Calculated properties

Ni adatom on Ag(100) by r²SCAN+rVV10 -> energy change for site exchange with a surface atom -0.241 eV
outward hopping of H at the Si termination of PtSi(011), axes b < a < c, the most weakly bound atom of an adsorbed layer of 10.1 H atoms/nm² (8 per cell), with the others left on the surface, from its most stable site up to 2.37 Å deep to that on the surface by BEEF-vdW on rescaled rev-vdW-DF2 geometries (remark: not checked against measurements) -> overall energy barrier without zero-point correction 0.31 eV
low-density non-crystalline InGaZnO4 (mass density 5.24 g/cm³), O atom (neighbours Ga at 2.05 Å (which has 5 O), In at 2.16 Å (5 O), In at 2.21 Å (4 O), In at 2.23 Å (5 O); 2.44 Å from the defect) at an O vacancy (charge 0; the missing O was bonded to 2 In and 1 Ga; nearest metals In at 2.4 Å, In at 2.5 Å, Ga at 3.1 Å, Ga at 3.4 Å and In at 3.5 Å), 1 eV broadening, energy scale calibrated to ZnO's measured peak by r²SCAN with a full core hole (remark: not checked against measurements; a learned potential made the glass) -> absolute height of the 1st of 4 peaks in the oxygen K-edge absorption spectrum 1.15 Mb, O K-edge absorption cross section at the 2nd of 4 peaks 0.89 Mb, O K-edge absorption cross section at the 3rd of 4 peaks 0.48 Mb, oxygen K-edge X-ray absorption cross section at peak 4 of 4 0.37 Mb
Re [P63/mmc, #194], vacancy-trapped nitrogen by PBEsol on rescaled r²SCAN geometries (remark: not checked against measurements) -> log10 of the vacancy-to-host-atom ratio at which half of the nitrogen is trapped at 100 °C -14.4, log10 of the vacancy-to-host-atom ratio at which half of the nitrogen is trapped at 400 °C -8.4, log10 of the vacancy-to-host-atom ratio at which half of the nitrogen is trapped at 800 °C -5.6
a-In–Ga–Zn–O with cation ratio In:Ga:Zn = 1:3:6, Ga atom (bonded to 4 O at 1.82 to 1.94 Å), defect-free, quenched sample 7 by LAK on r²SCAN geometries (remark: such values missed their lab check; a learned potential made the glass) -> ⁷¹Ga quadrupole coupling constant (C_Q) 19.5 MHz
reaction CO2* → CO* + O* on Ni/Si-terminated NiSi(111) precovered with 8.6 CO per nm², 1.16 nm² cell by r²SCAN+rVV10//rev-vdW-DF2 (remark: the same calculation in rev-vdW-DF2 missed its lab check on clean surfaces' barriers; any barrier to entering the layer is left out) -> transition-state energy relative to the gas-phase reactant -0.01 eV
gaseous Ir(OAc), name: (acetato)iridium by binary-encounter-Bethe (BEB) theory on Hartree-Fock orbitals with an ωB97M-V threshold (remark: not checked against measurements; its ionization threshold is unsure; a ground state's spin is unsure) -> Maxwellian electron-impact ionization rate coefficient at T_e = 2 eV 5.5e-16 m³/s, Maxwellian electron-impact ionization rate coefficient at T_e = 3 eV 3.6e-15 m³/s
hydroxylated h-La2O3(0001) (10.0 OH nm⁻²), band of the antisymmetric deformation of CH3 bonded to Si (6 modes per cell) at the reacting site after the step O-H* + SiMe3(NMe2) → O-SiMe3* + HNMe2, 1.2 nm² cell by PBEsol (remark: not checked against measurements; one of several forms of this termination; the product may have lower forms; rough, from few k-points) -> I_IR per cell (in-plane, x + y) 6.8 km/mol
PbZrO3 [Pbam], interstitial Mn by r2SCAN -> Q_Bader(Mn), q = +4 1.63 e, Q_Bader(Mn), q = +3 1.58 e, Q_Bader(Mn), q = +2 1.32 e, Q_Bader(Mn), q = +1 1.11 e, Q_Bader(Mn), q = 0 0.80 e, Q_Bader(Mn), q = -1 0.91 e
α-cristobalite SiO2(101) with a single-silanol surface concentration of 4.9 × 10¹⁴ cm⁻², reaction Al-O-H* + InMe3 → Al-O-InMe2* + CH4 (next cycle's ligand exchange; following O-H* + AlMe3 → O-AlMe2* + CH4 and then O-AlMe2* + H2O → O-AlMe(OH)* + CH4 and then O-AlMe(OH)* + H2O → O-Al(OH)2* + CH4; the grafted Al is bonded to one O and one OH of the surface), 1.63 nm² cell by r²SCAN+rVV10 (remark: the reference surface relaxed to a lower form; the starting fragment isn't quite the equation's) -> zero-point vibrational energy (ZPVE) correction to the barrier from the adsorbed state -0.11 eV, zero-point energy correction to the transition-state energy relative to the separated reactants -0.06 eV, ZPE correction to E_ads (before reaction) 0.05 eV, ZPE correction to the reaction energy from separated reactants to separated products 0.04 eV
amorphous-phase As2Se3, reaction As-Se + NH3 → As-NH2 + H-Se of one molecule with one As-Se bond, at one 2.41 Å bond picked as typical, with the attacked As bonded to 3 Se, and the leaving Se to 2 As at an angle of 94° to the bond by PBE0-D3(BJ) on r²SCAN+rVV10 geometries (remark: the same calculation in r2SCAN+rVV10 missed its lab check on reaction energies; a learned potential made the glass) -> reaction energy ΔE referenced to the isolated molecule and the bare glass, negative if favorable 1.19 eV
individual Zr adatom at the Ir(111) B-step with triangular microfacets by transition-state theory on r²SCAN+rVV10 (remark: this method missed its lab check on barriers; the program warned about an electronic state) -> terrace hopping rate per path at 25 °C 1.4e+06 s⁻¹, terrace hopping rate per path at 100 °C 2.5e+07 s⁻¹, terrace hopping rate per path at 250 °C 6.7e+08 s⁻¹, terrace hopping rate per path at 400 °C 4.2e+09 s⁻¹
Si2V [P6222, #180], diffusion of interstitial O by r2SCAN (remark: not checked against measurements; a lower path may have been missed) -> E_m (3D diffusion, without ZPE) 0.75 eV, migration energy for three-dimensional diffusion including zero-point energy 0.72 eV
wurtzite GaN co-doped with Ca (8.33% of cation sites) and Hf (8.33% of cation sites), (0001) film at +2% biaxial strain, one quasi-random Ga40Ca4Hf4N48 cell, uniform polarization reversal through the layered hexagonal structure by HSE06 on r²SCAN+rVV10 geometries (remark: not checked against measurements) -> activation barrier for ferroelectric switching 357.8 meV per formula unit
amorphous In-Ga-O with In:Ga = 1:2, O atom (bonded to 2 In and 1 Ga; 3.33 Å from the defect) at an O vacancy (charge +2; the missing O was bonded to 1 In and 2 Ga; nearest metals In at 2.4 Å, Ga at 2.5 Å, Ga at 2.6 Å, Ga at 2.8 Å and Ga at 3.2 Å) by r2SCAN (remark: not checked against measurements; a learned potential made the glass; includes a lasting rearrangement of the glass; without the cell's charged background, about 0.2 eV higher per unit of positive charge; with the core hole its sign may differ) -> initial-state O 1s core-level binding energy shift relative to the O average in the defect-free film -0.33 eV, initial-state O 1s core-level binding energy shift relative to the same atom in the defect-free structure 0.15 eV
ordered Hf0.5Zr0.5O2 [Pc, #7], substitutional La impurity at the Hf site neighboring a substitutional Ta impurity at the Hf site, polar orthorhombic phase, Hf and Zr in alternate (001) planes, charge -1, spin 1/2, about C1 symmetry, nucleus: Zr with 7 O at 2.04 to 2.26 Å, 3.45 Å from the atom with the most spin by r²SCAN on HSE06 geometries (remark: not checked against measurements; the sign means little, as η is near 1) -> C_Q(⁹¹Zr) 18.9 MHz
thermal Mo ALD on Mo(321) using sequential pulses of CpMo(CO)2(allyl), O3 and H2, doses: 10 Pa for 2 s then 100 Pa for 10 s then 100 Pa for 10 s, with 5 s purges by a mean-field microkinetic model on rev-vdW-DF2 (worse than guessing on published processes) (remark: this model missed its lab check; every site acts as a step edge in the model; the precursor already loosens a ligand as it lands; the model has no sink for the precursor's carbon, so any that stays limits growth; saturation is unsure, as dense layers rebuild the surface; by-products leave only because the model's crowding weakens their binding; self-limited growth) -> net Mo loading per cycle at T = 300 °C 2.4 atoms/nm², net Mo loading per cycle at T = 400 °C 2.3 atoms/nm²
splitting of surface-bound WOF4 into adsorbed WOF3 and one fluorine adatom on the silicon-terminated (112) face of tetragonal WSi2 precovered with 6.4 chlorine atoms per square nanometer, 1.24 nm² cell by rev-vdW-DF2 (remark: the layer has a lower arrangement that the search missed; the surface itself rearranges; may include a further rebuilding of the surface) -> W-F bond length in the transition state (breaking bond) 2.79 Å, rigid-slab imaginary frequency at the first-order saddle point, given as a positive number 47 cm^-1, q_ads(TS), net Bader charge -0.54 e, ZPVE correction to the forward barrier height -0.02 eV
scission of surface-bound CH2CN into surface-bound CH2 and CN on the Hf/N termination of HfN(100) by rev-vdW-DF2 (remark: not checked against measurements) -> surface reaction energy ΔE, each adsorbate in its own cell 0.77 eV
aqueous [Zn(C2H8N2)3]²⁺, octahedral, singlet, ligand bound by 6 amine N; ligand, in any protonation state: ethylenediamine by B3LYP-D4/C-PCM with no outer waters -> N–H bond length of the H with the most positive partial charge 1.021 Å, zero-point energy correction 899.8 kJ/mol, Zn coordination number 6
a-HfO2/a-SiO2 interface with a nearby oxygen vacancy, 1.4 Å into the amorphous SiO2 from interface 2, total charge +1, reaction: H in the O vacancy → the vacancy + H on a nearby anion by r²SCAN + harmonic transition-state theory (remark: one path at one site in one model; an end point may not be fully relaxed; may include a change elsewhere in the stack; more than one step, with one saddle converged; the reactants have a lower arrangement; only H's modes are counted; no tunnelling; not checked against measurements) -> forward H/D kinetic isotope effect at 125 °C 2.1, forward H/D kinetic isotope effect at 400 °C 1.7
rhombohedral AlLaO3 [R-3c, #167], substitutional Bi impurity at the Al site, in its lowest form at each charge by HSE06 (remark: rough, as the host's stress is far from linear; not checked against measurements) -> relaxation volume ΔV_rel of the 0 charge state 31.1 Å³, formation energy sensitivity to equibiaxial tensile strain in the (001) plane for the defect with charge 0, ∂E_form/∂ε -764 meV/%, dE_f/dε (uniaxial stress ∥ [100], tensile ε > 0, q = 0) -168 meV/%
4H-CSi [P63mc, #186], substitutional S impurity at the C site neighboring a substitutional vanadium impurity at the Si site, 4H polytype, charge +2, spin 1/2, on the quasi-cubic site of C and the quasi-cubic site of Si, about Cs symmetry, nucleus: Si with 4 C at 1.86 to 1.93 Å, 2.67 Å from the atom with the most spin, mean of 2 alike by PBEsol on HSE06 geometries (remark: the isotropic part lacks core polarization) -> isotropic part of the ²⁹Si hyperfine tensor -35.5 MHz, axial component b of the ²⁹Si hyperfine tensor (A∥ = a + 2b) -1.35 MHz
orthorhombic Pmc2₁ MgZnO2 with Nb at 1.3×10²¹ cm⁻³ on 6.25% of Zn sites, ordered alloy, periodic array of neutral dopants, at the undoped r2SCAN lattice, no spin-orbit coupling by r2SCAN (remark: not checked against measurements) -> mean position of the second-lowest majority-spin-channel Nb-d state in the conduction band with respect to the valence-band top 5.06 eV, bottom of the second-lowest majority-spin Nb d level in the conduction band above the valence band edge 4.86 eV, second-lowest majority-spin Nb d CB-level top, E − E_VBM 5.55 eV, occupied fraction of the second-lowest majority-spin Nb d-like level in the CB 0.0 %, Nb character of the second-lowest majority-spin Nb d resonance in the conduction band 60 %
corundum (Al2O3), substitutional C impurity at the O site neighboring a substitutional Ca impurity at the Al site, charge 0, spin 1/2, about C1 symmetry, nucleus: O with 1 C at 1.51 Å and 3 Al at 1.86 to 2.20 Å, 1.51 Å from the atom with the most spin by r²SCAN on HSE06 geometries (remark: this charge is never the stable one; in a test radical the isotropic part was over 25% off the all-electron value) -> ¹⁷O isotropic hyperfine coupling constant -16.4 MHz, ¹⁷O anisotropic hfi parameter (A∥ − a)/2 -10.1 MHz
CO2 adsorbed on fluorinated bixbyite Y2O3(111), with 3.1 bridging F per nm², coverage 0.52 per nm², intact by r²SCAN+rVV10 (remark: not checked against measurements) -> adsorption energy (negative if bound) -1.35 eV
first transition state in the aqueous cleavage of the Si-C bond of Si(OH)F2-CH2SiH3 (a cluster model of SiC or SiCO) by water (helped by ethylenediamine), 3 further explicit waters, etchant at 1 mol/L, associative path; at this point: Si-O forms and H transfer by B3LYP-D4/C-PCM -> silicon–carbon separation along the bond to the leaving group 1.837 Å, magnitude of the imaginary vibrational frequency 58 cm^-1, r(Si–O, forming) 2.578 Å, angle between the incoming and leaving groups at the reaction center 83 degrees
solid Sc(C5HMe4)3 (C5HMe4 has SMILES Cc1c(C)c(C)[cH-]c1C), molecular crystal, space group R-3, 2 formula units per primitive cell, hypothetical packing copied from the Lu analogue by PBE0-D4//rev-vdW-DF2 (remark: the same calculation in rev-vdW-DF2 missed its lab check on differences between like compounds) -> static sublimation energy without vibrational contributions 121.3 kJ/mol, enthalpy of sublimation at 298 K 116.1 kJ/mol, ΔE_disp (D4 part of the static sublimation energy) 144.2 kJ/mol
forward step from cyclo[CCH2CHCHCHCHCH2CH]* to cyclo[CCCH2CHCHCHCHCH2]* + H* on the Al/Cu-terminated (101) surface of θ-CuAl2 by harmonic transition-state theory on r²SCAN+rVV10//rev-vdW-DF2 (remark: the same calculation in rev-vdW-DF2 missed its lab check on barriers; the surface itself rearranges) -> decadic logarithm of the forward rate coefficient in s⁻¹ at 200 °C 0.8, decadic logarithm of the forward rate coefficient in s⁻¹ at 300 °C 3.3, decadic logarithm of the forward rate coefficient in s⁻¹ at 400 °C 5.1
product complex of the gas-phase ligand exchange Ir(acac)3 + AlH3 → IrH(acac)2 + AlH2(acac), singlet; acac: acetylacetonate by ωB97X-D3(BJ) -> d(Al–O) for the bond formed by the reaction 1.85 Å, MBO of the Al–O bond that forms in the reaction 1.42
clean nickel (111) surface, ordered monolayer of the sulfonic acid C12H26O3S (R-SO3H → RSO3* + ½ H2, R = dodecyl), 3.21 molecules per nm², 1 per cell by optB88-vdW on rev-vdW-DF2 geometries (remark: this kind of calculation missed its lab check; such changes were mostly too negative; noisy by about 0.05 eV) -> work function difference (coated minus uncoated) 0.12 eV
hydroxylated monoclinic ZrO2(-111) surface (4.5 bridging OH/nm²), C atom (bonded to 2 H, C and P) of intact adsorbed BuPO3H2, coverage 0.75 per nm² by HSE06 ΔSCF on r²SCAN+rVV10 geometries (remark: not checked against measurements; at best metastable, as a reacted form is lower) -> core-level C 1s binding-energy shift (relative to C bonded to 2 H, C and P in gaseous BuPO3H2) -0.83 eV